Simulation summary

* the gas-phase reaction [IrCl(cod)]2 → 2 IrCl(cod), cod: 1,5-cyclooctadiene: ωB97M-V//PBE0-D3(BJ) (remark: not checked against measurements) enthalpy of dissociation at 298 K 264.0 kJ mol⁻¹, Gibbs energy change on reaction at 700 K and 1 bar 105 kJ mol⁻¹